ZrCu$_2$Na$_2$Te$_4$ [#12] by r2SCAN meta-GGA => calculated band gap 0.00 eV
ordered In$_{0.5}$Al$_{0.5}$P [#160], (11$\bar{2}$0) plane strained biaxially by +2% by GGA-PBEsol => wavenumber of the lowest-lying optical phonon at the Brillouin zone centre (negative if imaginary) 47.94 cm-1
AuLa$_2$CaSr [#123], constrained to the SrCaLa$_2$Rh lattice by GGA-PBEsol => bulk resistivity × MFP, c direction 15.93 10⁻¹⁶ Ω m²
HgCd$_3$STe$_3$ [#156] by DFT-LDA (remark: doubtful: it includes the strain energy of another functional's geometry) => formation energy from the elements -0.31 eV/atom